Within HSE06+D3, monoclinic C2H6Se6 [P2_1/c] is found to have a mean electron mass of 1.79 electron masses.